- T-phase (P42/nmc) ZrO2 (100) film with 8 layers of metal ions and vacuum on both sides, indexed on a 3.6 × 3.6 × 5.2 Å cell, at -3% biaxial strain, bare: r2SCAN+rVV10 (remark: not checked against measurements; the film left that phase as it relaxed, and what it became depends on the search) mean bond length in cation layer 1 (counted from the surface, mean of both faces) 2.119 Å, mean bond length in cation layer 2 (counted from the surface, mean of both faces) 2.126 Å, mean bond length in cation layer 3 (counted from the surface, mean of both faces) 2.149 Å, mean bond length in cation layer 4 (counted from the surface, mean of both faces) 2.136 Å
- free-standing Hf0.5Zr0.5O2 slab (parent phase: monoclinic P21/c, orientation: (111), cation layers: 2), Hf and Zr in alternate planes, with 4 × (O replaced by 2 F) on each face per 49 Å² cell: r2SCAN+rVV10 (remark: not checked against measurements; it may have no barrier to the lower form; only metastable) mean bond length in cation layer 1 (counted from the face with the higher vacuum level) 2.082 Å, mean bond length in cation layer 2 (counted from the face with the higher vacuum level) 2.082 Å
- T-phase (P42/nmc) HfO2 (112) film with 8 layers of metal ions and vacuum on both sides, indexed on a 3.6 × 3.6 × 5.2 Å cell, at +1.5% biaxial strain, bare: r2SCAN+rVV10 (remark: not checked against measurements; it may have no barrier to the lower form; only metastable) mean bond length in cation layer 1 (counted from the face with the higher vacuum level) 2.030 Å, mean bond length in cation layer 2 (counted from the face with the higher vacuum level) 2.093 Å, mean bond length in cation layer 3 (counted from the face with the higher vacuum level) 2.159 Å, mean bond length in cation layer 4 (counted from the face with the higher vacuum level) 2.134 Å, mean bond length in cation layer 5 (counted from the face with the higher vacuum level) 2.104 Å, mean bond length in cation layer 6 (counted from the face with the higher vacuum level) 2.109 Å